Computed values

- C2H6 adsorbed on hydroxylated monoclinic HfO2(-111), with 2.3 terminal OH and 2.3 bridging OH per nm², coverage 0.76 per nm², intact: r2SCAN+rVV10 shortest H-Hf bond length between adsorbate and surface 2.58 angstrom, largest-magnitude change in C-H bond length on adsorption (signed) 0.006 angstrom, largest change in C-C bond length on adsorption -0.001 angstrom